Computed values

ordered AlAs<sub>0.5</sub>Sb<sub>0.5</sub> (P3m1); PBEsol; calculated min. direct gap 0.276 eV
LiBeAs (P4/nmm), uniaxial strain ∥ [100]: -2%; PET-OMat-S (machine-learned potential) (remark: without LO-TO splitting); ω<sub>max</sub>(Γ) 556 cm^-1
RuCoSi<sub>4</sub> (R-3m); PBE; volume 14.0 A^3/atom
Li<sub>8</sub>TiO<sub>6</sub> (R-3), at p = 9 GPa; MACE-MPA-0 (machine-learned potential); volume 8.0 A^3/atom
wurtzite MgTe, ε<sub>biax</sub> = +1% in the (0001) plane; PBEsol; mean high-frequency relative permittivity 5.568; zero-frequency electronic refractive index (directional average) 2.360; optical anisotropy Δn (n<sub>e</sub> − n<sub>o</sub>) 0.024
Pt3PdGeSi3 (Pm); r2SCAN; lattice parameter along the a axis 5.651 Å; unit-cell parameter b 3.598 Å; cell length c 6.046 Å; ρ<sub>calc</sub> 11.46 g/cm^3; average nearest-neighbor distance 2.429 Å; conventional unit cell angle β 90.38 deg
ordered Zr<sub>0.5</sub>Ti<sub>0.5</sub>Si<sub>0.5</sub>Ge<sub>0.5</sub> (Pm), at p = 9 GPa; LDA; volume 15.3 A^3/atom
Y<sub>2</sub>InAl<sub>2</sub>N<sub>5</sub> (R3m); r2SCAN; m<sub>e</sub>* 0.42 m₀